With r2SCAN, we obtain for Sr₂MgAg₂ (P4/mbm, no. 127) a magnitude of C_Q(Mg) of 3.49 MHz, a highest Mg NQR frequency of 1.05 MHz, an electric field gradient V_zz at Ag of 6.52 ×10²¹ V/m² and an EFG asymmetry parameter η at the Ag site of 0.23.
With r2SCAN, we obtain for YAuTe₂ (R3m, no. 160) a non-SOC r2SCAN band gap of 0.65 eV.